DFT results

Formula; Case; Theory; Remark; Segregation energy from a substitutional site in bulk Cu (negative if bound) [eV]
Mo at the Σ27 (115)[1-10] symmetric tilt grain boundary in fcc Cu; substituting for Cu 0.3 Å from the boundary plane, one solute atom per 1.00 nm²; r2SCAN meta-GGA; this method missed its lab check; -0.01